DFT results

gamma-dinickel orthosilicate, magnetic ordering: ferromagnetic by DFT (PBEsol) (remark: doubtful) -> calculated band gap 0.8 eV
Pb2Si6C7Ge (space group P3m1), -2.4% biaxial strain in the (0001) plane by DFT-LDA -> calculated band gap 0.0 eV
Ga₃LiNa₂S₃Se₃ (space group P31c, trigonal) by HSEsol -> calculated band gap 1.7 eV
NbScAs₂Cl₂ (space group P6̄m2, hexagonal) by LAK -> calculated band gap 0.0 eV
ordered InSe₀.₅S₀.₅ (space group R3m, rhombohedral), +1.5% uniaxial deformation along [0001], cell otherwise fixed by PBE+D3(BJ) -> calculated band gap 0.6 eV
NaLiAs2F12 (space group R-3m), at 3 GPa by HSE06@PBE -> calculated band gap 7.4 eV
Ga₃Y₂N₅ (space group R3̄m, rhombohedral) by DFT (PBEsol) -> calculated band gap 1.2 eV
NbS₂Cl₂ (space group C2/m, monoclinic), uniaxial strain ∥ [100]: -2.4% by GLLB-SC -> calculated band gap 2.4 eV; vs experiment: unstrained NbS2Cl2 (C2/m): band gap 1.89 eV (single crystal, 298 K, indirect, optical absorption)
lithium indium ditelluride (space group P3m1, trigonal), (0001) biaxial strain, ε = +2.25% by DFT (PBEsol) -> calculated band gap 0.0 eV; vs experiment: unstrained LiInTe2 (tetragonal, I-42d): band gap 1.5 eV (direct)
MgGeNP (space group P3m1, trigonal), uniaxial strain ∥ [112̄0]: -1% by HSE06@PBE -> calculated band gap 2.0 eV
brookite titanium(IV) oxide (space group Pbca, orthorhombic) by DFT (PBEsol) -> calculated band gap 2.3 eV; vs experiment: band gap 3.0 eV (brookite)
pyrite-type MgTe2 (space group Pa-3), +0.75% biaxial strain in the (111) plane by DFT-LDA -> calculated band gap 0.9 eV
Ge₂Al₂O₅ (space group P3̄m1, trigonal), in the Ge₂Ga₂O₅ lattice by DFT-LDA -> calculated band gap 0.5 eV
Zn3P2O8 (space group C2/c), +2.4% uniaxial strain along [001] by HSE06@PBE -> calculated band gap 5.3 eV
Cs3TaO8 (space group I-42m) by HSE06@PBE -> calculated band gap 5.6 eV
MoWS₃Se (space group P3m1, trigonal), pressure: 3 GPa by rev-vdW-DF2 -> calculated band gap 0.7 eV